Task: estimate the WC result for Ti4N (Cmmm).
Answer: calculated band gap E_g 0.00 eV

Q: What does DFT-HSE06 give for the (110) facet of CrCo₅Ga₄ (P4/mmm) (8.0-Å-thick slab)?
A: The calculated band gap E_g is 0.00 eV.

Task: estimate the DFT (LDA) result for the (010) surface of Cu2GeS2Se (Imm2) (11.2 Å film).
Answer: calculated band gap E_g 0.00 eV

Task: estimate the DFT-HSE06 result for the (001) facet of SrY₂Ni₄Ga₂ (C2/m) (7.8-Å-thick slab).
Answer: calculated band gap E_g 0.00 eV